TM run on PdIn2 in Fm-3m, (111)-oriented surface, 14.7 Å slab finished: E_vac − EF = 4.13 eV
HSE06 run on Au2CuSn3 in C2/m, (100)-oriented surface, 19.5 Å slab finished: calculated band gap Eg = 0.00 eV